Computed values

orthorhombic LiNaRb2S2 (Ibam) / r²SCAN+rVV10 / mean Bader charge (Rb) 0.76 e / mean Bader charge (Na) 0.82 e / mean Bader charge (Li) 0.88 e / mean Bader charge (S) -1.61 e